Calculated properties

formula, symmetry, method, result
TaNb3Ni4Pt4, No. 25, DFT-PBEsol, mean distance from Ta to its 12 nearest neighbours 2.703 Å
Hf2TaZr3GaBi2, No. 38, DFT (r2SCAN), mean distance from Ta to its 12 nearest neighbours 3.090 Å
Ta2VIr3Rh3Co3, P-1, DFT (r2SCAN), mean distance from Ta to its 12 nearest neighbours 2.678 Å
TaMoRh8, No. 65, DFT (r2SCAN), mean distance from Ta to its 12 nearest neighbours 2.732 Å
TaTi3Co12, No. 71, DFT-PBEsol, mean distance from Ta to its 12 nearest neighbours 2.545 Å
Ta3MoIr8Co4, No. 8, DFT (r2SCAN), mean distance from Ta to its 12 nearest neighbours 2.710 Å; mean distance from Mo to its 12 nearest neighbours 2.690 Å